Calculated properties

Formula	System	Functional	Remark	Initial-state O 1s binding-energy shift (relative to its element's mean in the defect-free film) [eV]	Initial-state O 1s binding-energy shift (relative to the same atom without the defect) [eV]
InGaZnO4 (amorphous, quench rate = 270 K/ps)	O atom (bonded to 2 In and 1 Zn; 3.36 Å from the defect) at interstitial H (charge -1; as a hydroxyl; nearest metals Ga at 2.5 Å, In at 2.7 Å, Zn at 3.0 Å, In at 3.4 Å and In at 3.5 Å)	r²SCAN	not checked against measurements; a learned potential made the glass; it may ionize in a larger cell; metals trap two of the electrons, and in HSE06 such forms are almost never as stable as charge +1; without the cell's charged background, about 0.2 eV higher per unit of positive charge; with the core hole its sign may differ	0.05	0.24